DFT results

1. La3Pd4Ag4 in Immm: r2SCAN+D3(BJ)-ATM+SOC density of states N(E) averaged over approximately EF ± 0.4 eV 0.469 states/eV per atom
2. monoclinic V3CuO8 in No. 12: WC density of states N(E) averaged over approximately EF ± 0.4 eV 0.392 states/eV per atom, largest on-site spin moment 0.481 Bohr magnetons
3. tetragonal Ir2MgO6 in No. 113: N12 density of states N(E) averaged over approximately EF ± 0.4 eV 0.591 states/eV per atom, energy relative to the P42/mnm ordering 72.65 meV/atom
4. orthorhombic PdYMg in No. 62: MS1 density of states N(E) averaged over approximately EF ± 0.4 eV 0.616 states/eV per atom, energy difference ΔE with respect to the P-62m phase 3.27 meV/atom
5. orthorhombic MoAsP in No. 29, +2% biaxial strain parallel to (001), zero out-of-plane strain: DFT-PBEsol density of states N(E) averaged over approximately EF ± 0.4 eV 0.271 states/eV per atom, energy difference ΔE with respect to the unstrained lattice 15.47 meV/atom, mean in-plane stress σ∥ (positive = tensile) 7.604 GPa
6. NbNi2Al8 in Immm, +3% biaxial strain in the (100) plane: DFT (LDA) (remark: doubtful: the average over energy may be far from the value at the Fermi level itself, and can even change the other way) density of states N(E) averaged over approximately EF ± 0.4 eV 0.321 states/eV per atom
7. C18H8N4Te2 in C2/m: r2SCAN+D3(BJ) density of states N(E) averaged over approximately EF ± 0.4 eV 0.124 states/eV per atom
8. triclinic C18H12CuS12 in No. 2, +1.5% equibiaxial strain in (010): DFT (LDA) density of states N(E) averaged over approximately EF ± 0.4 eV 0.137 states/eV per atom